Simulation summary

Q: What does DD-r²SCAN give for a W interstitial defect in baddeleyite-type hafnia (net spin 1 μB at charge +3 and 0 μB at charge +2)?
A: The mass-weighted displacement ΔQ between the charge states (+3/+2) is 2.59 amu^½ Å and the largest displacement of an atom between the charge states (+3/+2) is 0.11 Å.

Task: estimate the HSE06 result for N on O's site next to interstitial Na in α-quartz SiO2 (P3221) (charge +1, spin 1/2, about C1 symmetry, nucleus: O with 2 Si at 1.60 to 1.62 Å, 2.68 Å from the atom with the most spin).
Answer: isotropic ¹⁷O hyperfine coupling a -2.36 MHz, axial ¹⁷O hyperfine coupling b (A∥ = a + 2b) -7.02 MHz, quadrupole coupling eQVzz/h of ¹⁷O -5.07 MHz, field-gradient asymmetry η 0.33, net spin on the atom (in its Voronoi cell) 0.036 electrons and net s spin on the atom (in its PAW sphere) 0.001 electrons

Task: estimate the r²SCAN+rVV10//rev-vdW-DF2 result for the elementary step CC(O)CO* + * → CC(C)O* + O* on Ir(100) (remark: the same calculation in rev-vdW-DF2 missed its lab check).
Answer: activation barrier from the adsorbed reactant 1.20 eV

Q: What does rev-vdW-DF2 give for subsurface interstitial H under the Cu(100) surface (the most weakly bound atom of an adsorbed layer of 10.2 H atoms/nm² (6 per cell), with the others left on the surface, most stable site 2.15 to 4.3 Å deep) (remark: metastable, as a structure with another adatom moved lies lower)?
A: The vibrational frequency of H in the fixed host (lowest of three modes) is 665 cm⁻¹, the vibrational frequency of H in the fixed host (middle of three modes) is 671 cm⁻¹ and the vibrational frequency of H in the fixed host (highest of three modes) is 763 cm⁻¹.

Task: estimate the HSE06 on r²SCAN geometries result for an O atom (bonded to 2 In, 1 Ga and 1 Zn; 3.50 Å from the defect) at two interstitial H from a split H2 (charge 0; as one H on metal and a hydroxyl; the metals nearest to either H are Zn at 1.7 Å, Zn at 1.8 Å, In at 2.7 Å, Zn at 2.7 Å and Zn at 2.7 Å) in amorphous In-Ga-Zn oxide (In:Ga:Zn = 5:1:6) (remark: such values missed their lab check; a learned potential made the glass; the sign means little, as η is near 1).
Answer: quadrupole coupling C_Q of ¹⁷O 1.91 MHz

Q: What does harmonic transition-state theory on RPBE//rev-vdW-DF2 give for SiH3CH3(ads) → SiH2CH3(ads) + H(ads) on Si-terminated NiSi2(111), PF3-precovered at 1.7 nm⁻² (1.15 nm² cell) (remark: an adsorbed state may be short-lived)?
A: The log10 of the backward rate constant in s⁻¹ (300 °C, per site at unit coverages) is -2.7.

Q: What does optB88-vdW//rev-vdW-DF2 give for the reaction Ti(CH3)Cl3* → Ti(CH2)Cl3* + H* on Al-terminated γ-TiAl(110) precovered with 8.8 Cl per nm² (1.37 nm² cell) (remark: the same calculation in rev-vdW-DF2 missed its lab check on clean surfaces' barriers; the layer has a lower arrangement that the search missed; the surface itself rearranges; counts from the reactant's rearranged layer; the search may have missed a lower arrangement of the layer; may include a further rebuilding of the surface; the layer is metastable; it binds differently on the clean surface)?
A: The energy of the transition state less that on the clean surface, both relative to the gas is 1.75 eV.

Task: estimate the LDA result for yttrium-doped Hf0.75Zr0.25O2 in the polar Pca2_1 phase, Y on 12.5% of cation sites with compensating V_O on 3.12% of O sites (stress-free, one quasi-random Hf21Zr7Y4O62 cell, uniform polarization reversal with oxygen crossing the cation planes, through Pbcm) (remark: the same calculation in r2SCAN+rVV10 missed its lab check; real films switch at far lower fields).
Answer: intrinsic coercive field from the path's steepest slope (forward) 23.7 MV/cm and intrinsic coercive field from the path's steepest slope (backward) 29.9 MV/cm

Q: What does RPBE//r²SCAN+rVV10 give for the removal of one surface atom as SiBr4(g) on 4H-SiC(000-1), with one H on each top C atom, after replacing 6.1 H per nm² by Br (0.98 nm² cell) (remark: not checked against measurements; an upper bound; on the hexagonally stacked one of this polytype's two terraces)?
A: The removal energy (at the easiest site found, with any ligands taken from the surface) is 1.28 eV.

Task: estimate the PBEsol on r²SCAN geometries result for Cr diffusion by exchange with a vacancy in titanium trialuminide (I4/mmm, #139) (starting from Cr on Al's site and a vacancy of Al, whose lowest pair has Cr moved to Ti's site) (remark: not checked against measurements; the host rearranges differently round the pair and the lone vacancy).
Answer: solute-vacancy binding energy (positive if they attract) 0.46 eV

Task: estimate the r²SCAN+rVV10 result for the band of the symmetric N-H stretch of NH2 bonded to Si (2 modes per cell) at the reacting site after the step N-H* + HfCl4 → N-HfCl3* + HCl on (10-10)-oriented β-Si3N4 with 4.5 NH2 and 4.5 NH surface species per nm² (1.3 nm² cell) (remark: the product may have lower forms).
Answer: mean length of the stretching bonds 1.011 Å and Cartesian force constant between the bond's two atoms (along the bond) 42.1 eV/Å²

Task: estimate the ωB97X-D3(BJ) result for the In(CH2)(CH3)2···OH product complex formed by gas-phase abstraction from In(CH3)3 by atomic oxygen (triplet).
Answer: C-H distance (bond that the reaction breaks) 3.39 Å, C-H Mayer bond order (bond that the reaction breaks) 0.00, O-H distance (bond that the reaction forms) 0.96 Å and O-H Mayer bond order (bond that the reaction forms) 0.96

Task: estimate the rev-vdW-DF2 with spin-orbit coupling result for a 5-layer stack of MoSe2 in AbA BcB CaC BcB CaC stacking (sites lettered from the bottom, anions in capitals) (remark: not checked against measurements).
Answer: conduction band minimum relative to the vacuum above (at 0.56 of the way from Γ to K) -4.354 eV, share of the conduction band minimum on layer 1 from the bottom 18 %, share of the conduction band minimum on layer 2 from the bottom 30 %, share of the conduction band minimum on layer 3 from the bottom 25 %, share of the conduction band minimum on layer 4 from the bottom 22 % and share of the conduction band minimum on layer 5 from the bottom 6 %

Q: What does r2SCAN give for substitutional N on the O site near the interface of Al2O3 on Al0.25Ga0.75N(0001) (2.9 Å into the amorphous Al2O3 from interface 2, the N face, (000-1), of Al0.25Ga0.75N against Al2O3, at a site bonded to 3 Al) (remark: one site in one model; shallow levels aren't counted; its depth differs with its charge)?
A: The stable charge with the Fermi level at the VBM of Al0.25Ga0.75N is 2 e and the stable charge with the Fermi level at the CBM of Al0.25Ga0.75N is -1 e.

Q: What does r2SCAN give for the 10 O atoms (those within 4 Å of the defect) at an O vacancy (charge +2; the missing O was bonded to 1 In and 3 Ga; nearest metals In at 2.0 Å, Ga at 2.3 Å, Ga at 2.3 Å, Ga at 2.6 Å and Ga at 3.4 Å) in amorphous indium gallium zinc oxide with an atomic ratio of In:Ga:Zn = 1:2:1 (remark: not checked against measurements; a learned potential made the glass; includes a lasting rearrangement of the glass; without the cell's charged background, about 0.2 eV higher per unit of positive charge)?
A: The mean initial-state O 1s binding-energy shift (relative to the same atoms without the defect) is 0.15 eV.

Q: What does r2SCAN give for bismuth diffusing through bulk rhodium (remark: this method missed its lab check)?
A: The activation energy including any defect formation is 3.18 eV.

Task: estimate the r2SCAN result for interstitial Ta at the perfect screw dislocation in Si (Fd-3m) (Burgers vector 1/2⟨110⟩, line along ⟨110⟩, core structure: glide set, reconstructed with a double period, one defect per 15.4 Å of line) (remark: not checked against measurements).
Answer: transition level above the bulk valence band (0/-1, at the core) 0.45 eV, transition level above the bulk valence band (+2/+1, in the bulk) 0.13 eV, transition level above the bulk valence band (+1/0, in the bulk) 0.27 eV and transition level above the bulk valence band (0/-1, in the bulk) 0.65 eV

Task: estimate the r2SCAN result for Zn diffusion by exchange with a vacancy in RuTi (Pm-3m, #221) (on Ti's site, paired with a vacancy of Ti) (remark: not checked against measurements; an upper bound; activation energies built on it missed their lab check).
Answer: migration barrier (in all three dimensions) 2.68 eV and top of the highest hop in which the guest moves (above the lowest guest-vacancy pair) 1.98 eV

Q: What does DD-PBE0 on r²SCAN geometries give for interstitially incorporated Ir in amorphous Y2O3 (charge -1, Fermi level at mid-gap, mean over cells' lowest sites) (remark: not checked against measurements; a learned potential made the glass)?
A: The solution energy (against a free Ir atom) is -3.05 eV.

Q: What does HSE06 on r²SCAN+rVV10 geometries give for beryllium-doped HfO2, monoclinic P21/c polymorph, 3.12% cation-site substitution, 1.56% of O sites vacant as compensation (clamped to the polar phase's (001) plane at +2% biaxial strain, in its own lowest orientation, one quasi-random Hf31BeO63 cell) (remark: not checked against measurements)?
A: The energy relative to the polar Pca21 film is -94.5 meV per formula unit.

Q: What does PBEsol give for randomly placed F atoms on Ru sites in RuSi (Pm-3m) (6.1 per 100 lattice sites, or 12% of the Ru sites) (remark: many defects may have changed form on relaxing)?
A: The density of states at the Fermi level is 0.23 states/(eV atom).

Task: estimate the PBEsol ΔSCF on r²SCAN+rVV10 geometries result for an Al atom (in C2H5Al; bonded to 2 C, and to 2 O of the surface) of the adsorbed product of the step O-AlMe2* + O → O-AlMe(CH2)* + OH (earlier: AlMe3 monomer binds at O-H and loses Me as CH4) on hydroxylated α-Al2O3(0001), with 15.3 bridging OH per nm² (coverage 0.73 per nm²) (remark: its lab check passed, but had no case like this; its calibration, in a metal, may not carry over; the product may have lower forms).
Answer: core-level Al 2p3/2 binding energy (from the vacuum level of the adsorbate-free surface, calibrated to one measured line) 77.15 eV

Q: What does HSE06 give for a missing O atom paired with a Mg substitutional on Al in rhombohedral LAO (R-3c, #167) (in its lowest form at each charge) (remark: rough, as the host's stress is far from linear; the supercell may bias an open shell's anisotropy; not checked against measurements)?
A: The transition level above the valence band top at a hydrostatic volume change of -1.5% (0/-1) is 4.138 eV, the transition level above the valence band top at a hydrostatic volume change of +1.5% (0/-1) is 4.127 eV, the transition level above the valence band top at +2% biaxial strain in the (001) plane (0/-1) is 4.048 eV, the transition level above the valence band top at -1% strain under uniaxial stress along [100] in the most favourable orientation (0/-1) is 4.048 eV and the transition level above the valence band top at +1% strain under uniaxial stress along [100] in the most favourable orientation (0/-1) is 4.085 eV.

Q: What does optB88-vdW//rev-vdW-DF2 give for the reaction H2* + Cl* → HCl* + H* on Si-terminated PtSi(011) (axes b < a < c) precovered with 6.3 Cl per nm² (1.58 nm² cell) (remark: not checked against measurements; the layer rearranges into a higher form than its reference, and a lower one may exist; the surface itself rearranges)?
A: The reaction energy (each species adsorbed separately) is 0.14 eV.

Task: estimate the rev-vdW-DF2 result for atomic H adsorbed on Ni-terminated δ-Ni2Si(100) (axes b < a < c) precovered with 5.7 I per nm² (1.05 nm² cell) (remark: this method missed its lab check on clean surfaces).
Answer: formation energy (against H2(g)) -0.26 eV and change in adsorption energy from the clean surface (positive if weaker) 0.01 eV

Task: estimate the r²SCAN with a full core hole result for an O atom (of a hydroxyl; neighbours Ga at 2.03 Å (which has 5 O), In at 2.26 Å (6 O), Zn at 2.38 Å (5 O); H at 0.968 Å; 0.97 Å from the defect) at interstitial H (charge +1; as a hydroxyl; nearest metals Ga at 2.5 Å, Zn at 2.7 Å, Zn at 2.7 Å, In at 2.8 Å and Zn at 2.8 Å) in amorphous InGaZnO4 (cooled at 3 K/ps) (1 eV broadening, energy scale calibrated to ZnO's measured peak) (remark: not checked against measurements; a learned potential made the glass).
Answer: peak cross-section of the O K-edge absorption (1st of 3 peaks) 1.22 Mb, peak cross-section of the O K-edge absorption (2nd of 3 peaks) 1.05 Mb and peak cross-section of the O K-edge absorption (3rd of 3 peaks) 0.54 Mb

Task: estimate the r²SCAN+rVV10 result for the etch step F2(g) → F (on a further Ge and a further Si) + F (on the site's own Si), with the surface's Ge-Si parted (the first reaction of F2 near the Si-Ge dimer bond of (*GeH)(*Si)2SiH) on Si0.5Ge0.5(100)-(2×1), with one H on each dimer atom (at a site with one Si that starts bonded to H at 1.49, Si at 2.35, Si at 2.36 and Ge at 2.46 Å, 1.22 nm² cell) (remark: one random arrangement of the alloy).
Answer: change in the cell's outward dipole (with the products adsorbed, from the surface before the step) -0.15 e Å

Q: What does BEEF-vdW on rev-vdW-DF2 geometries give for an ordered monolayer of the alcohol C10H5F17O (R-OH → RO* + H*, R = 1H,1H,2H,2H-perfluorodecyl, H* on a surface anion) on uncoated GaN(10-10) substrate (2.03 molecules per nm², 1 per cell) (remark: this kind of calculation missed its lab check; such changes were mostly too negative)?
A: The change in work function on coating (the step in the vacuum level, with no band bending) is 0.10 eV.

Task: estimate the PW6B95-D3(BJ)//ωB97X-D3(BJ) result for the reactant complex of the gas-phase ligand exchange Ni(acac)2 + SiCl4 → Ni(acac)Cl + SiCl3OC(CH3)(CHC(CH3)(O)) (triplet; acac: acetylacetonate) (remark: not checked against measurements; a ground state's spin is unsure).
Answer: enthalpy at 298 K relative to the separated reactants -24.9 kJ/mol

Task: estimate the r²SCAN on r²SCAN+rVV10 geometries result for a surface F atom (bonded to 2 Al; 0.3 Å below the adsorbate-free surface's top heavy atom; one of 2 alike) beside reacted CF2 (split into C (on Al and N) and 2 × F (on Al)) on AlN(0001) surface with three F atoms per four surface Al atoms (coverage 1.00 per nm²) (remark: the slab has an unscreened polarization field; other products may be lower).
Answer: Bader charge of F (ground state) -0.88 e, Bader charge of F (with the core hole, counting its charge) -0.06 e and range of the initial-state F 1s shifts over the like atoms (highest less lowest) 0.27 eV

Task: estimate the LAK on r²SCAN geometries result for an H atom (of a hydroxyl; nearest O at 0.993 and 1.61 Å; its O has Ga at 1.87 Å (which has 4 O), Ga at 2.26 Å (5 O), In at 2.32 Å (6 O)) at interstitial H (charge +1; as a hydroxyl; nearest metals Zn at 2.3 Å, Zn at 2.4 Å, Ga at 2.4 Å, Ga at 2.5 Å and In at 3.0 Å) in amorphous indium gallium zinc oxide with an atomic ratio of In:Ga:Zn = 2:3:1 (remark: such values missed their lab check, which had only other elements; a learned potential made the glass).
Answer: quadrupole coupling C_Q of ²H 0.196 MHz and field-gradient asymmetry η 0.06

Q: What does r²SCAN+rVV10 give for a free-standing (100) film of 7 cation layers cut from rock salt (Fm-3m) MgO (3×3 cell, bare, doped with 1 Sr for Mg per 79 Å² cell, dopants in the outermost cation layer) (remark: this method missed its lab check)?
A: The segregation energy from the film's middle (negative if favorable) is -2.762 eV per Sr.